Computed values

compound	case	theory	remark	result
SiO2(101) (α-cristobalite, 4.9 single silanols/nm²)	band of the Hf-H stretch of HfH bonded to five C, N and O (one mode per cell) at the reacting site after the step O-Hf(C5H5)(NMe2)2* → O-HfH(C5H5)(NMe2)* + MeN=CH2 (earlier: HfCp(NMe2)3 binds at O-H and loses NMe2 as HNMe2), cell area 1.6 nm²	DFT (PBEsol)	not checked against measurements; the product may have lower forms; rough, from few k-points	IR intensity per cell summed over both in-plane directions 650 km/mol
bare Si(100), with buckled dimers (p(2×2))	band of the Si-O stretch of O bonded to Mo and Si (mixed with the Mo-O stretch of O bonded to Mo and Si; one mode per cell) at the reacting site after the step MoO2Cl2 → MoO2Cl* + Cl*, 1.2 nm² cell	r2SCAN+rVV10	not checked against measurements; this method's intensities are noisy on Si and Ge, and weak ones by twofold or more; the product may have lower forms	infrared intensity per cell for polarization perpendicular to the surface 24 km/mol
β-phase Si3N4 (0001) surface with areal densities of 6.0 NH2/nm² and 6.0 NH/nm²	band of the antisymmetric N-H stretch of NH2 bonded to Hf and Si (mixed with the N-H stretch of weakly hydrogen-bonded NH bonded to two Si; one mode per cell) at the reacting site after the step N-H* + Hf(NMe2)4 → N-Hf(NMe2)3* + HNMe2, cell area 1.5 nm²	r2SCAN+rVV10	not checked against measurements; the product may have lower forms	infrared intensity per cell for polarization perpendicular to the surface 4.8 km/mol
hydroxylated (111) facet of bixbyite-structured In2O3 with 3.4 bridged OH groups/nm²	band of the skeletal bend at Mo bonded to Cl and three O (mixed with the skeletal bend at In bonded to six O; 3 modes per cell) at the reacting site after the step O-H* + MoO2Cl2 → O-MoO2Cl* + HCl, cell area 1.8 nm²	DFT (PBEsol)	not checked against measurements; noisy force constants; the product may have lower forms; rough, from few k-points	IR intensity per cell summed over both in-plane directions 47 km/mol
bare Ru(0001) surface	band of the in-plane vibration of H bonded to three Ru (the lower in wavenumber of 2 such; one mode per cell) at the reacting site after the step H2O → OH* + H* (H2O dissociates at a bond to H), cell area 1.0 nm²	rev-vdW-DF2	not checked against measurements; the product may have lower forms	infrared intensity per cell for polarization perpendicular to the surface 0.0 km/mol
hydroxylated h-La2O3(0001) (10.0 OH nm⁻²)	band of the bend of OH bonded to two La (the higher in wavenumber of 2 such; one mode per cell), cell area 1.2 nm²	DFT (PBEsol)	not checked against measurements; one of several forms of this termination; rough, from few k-points	IR intensity per cell summed over both in-plane directions 220 km/mol
AlN(10-10), with one NH2 on each top Al and one H on each top N	band of the wag of NH2 bonded to Al and Hf (mixed with the twist of NH2 bonded to Al and Hf; one mode per cell) at the reacting site after the step N-H* + HfCl4 → N-HfCl3* + HCl, 0.9 nm² cell	DFT (PBEsol)	not checked against measurements; the product may have lower forms	infrared intensity per cell for polarization perpendicular to the surface 29 km/mol
hydroxyl-terminated monoclinic HfO2(-111) with 2.3 terminal and 2.3 bridged OH per nm²	band of the symmetric C-H stretch of CH3 bonded to N (2 modes per cell) at the reacting site after the step O-H* + SiMe2(NMe2)2 → O-SiMe2(NMe2)* + HNMe2, cell area 1.3 nm²	rev-vdW-DF2	not checked against measurements; the product may have lower forms	infrared intensity per cell for polarization perpendicular to the surface 43 km/mol
Ge(100)-(2×1) surface made up of H–Ge–Ge–OH dimers with all OH groups on one side of the row	band of the O-H stretch of OH bonded to Ge (4 modes per cell), cell area 1.3 nm²	r2SCAN+rVV10	not checked against measurements; this method's intensities are noisy on Si and Ge, and weak ones by twofold or more	infrared intensity per cell for polarization perpendicular to the surface 76 km/mol
GaAs(110), with one OH on each top Ga and one H on each top As	band of the bend of OH bonded to Ga (6 modes per cell), 1.4 nm² cell	DFT (PBEsol)	not checked against measurements	infrared intensity per cell for polarization perpendicular to the surface 120 km/mol
H-terminated Si0.5Ge0.5(100)-(2×1) (one H per dimer atom)	band of the bend of SiH bonded to two Ge and Si (4 modes per cell) at the reacting site before the step Si-H* + Hf(NMe2)4 → Si-Hf(NMe2)3* + HNMe2, cell area 1.2 nm²	DFT (PBEsol)	not checked against measurements; one random arrangement of the alloy; rough, from few k-points	IR intensity per cell summed over both in-plane directions 1600 km/mol
GaN(0001) with three NH2 and one NH3 per four surface Ga atoms (one adsorbate on each)	band of the wag of NH2 bonded to Ga (mixed with the torsion of NH3 bonded to Ga; torsion of NH2 bonded to Ga; the 3rd highest in wavenumber of 3 such; 2 modes per cell), cell area 1.0 nm²	DFT (PBEsol)	not checked against measurements; the slab has an unscreened polarization field; rough, from few k-points	IR intensity per cell summed over both in-plane directions 350 km/mol
hydroxylated MgO(111), with 13.1 bridging OH per nm²	band of the Mo-O stretch of O bonded to three Mg and Mo (mixed with the skeletal bend at Mg bonded to six O; one mode per cell) at the reacting site after the step O-H* + MoO2Cl2 → O-MoO2Cl* + HCl, 0.9 nm² cell	DFT (PBEsol)	not checked against measurements; the product may have lower forms	infrared intensity per cell for polarization perpendicular to the surface 57 km/mol
OH-terminated α-Al2O3(0001) with 15.3 bridging OH nm⁻²	band of the bend of OH bonded to two Al (the highest in wavenumber of 4 such; one mode per cell) at the reacting site after the step O-H* + MoOCl4 → O-MoOCl3* + HCl, cell area 1.4 nm²	DFT (PBEsol)	not checked against measurements; the product may have lower forms; rough, from few k-points	IR intensity per cell summed over both in-plane directions 320 km/mol